DFT results

crystal & symmetry & case & method & remark & formation energy of the highest transition state for Ag migration, referenced to bulk Ag [eV] \\
\hline
hafnium diboride & P6/mmm, no. 191 & Ag interstitial migration & RPBE on r²SCAN geometries & not checked against measurements; may not be converged with the cell's size; a lower path may be missing & 14.34 \\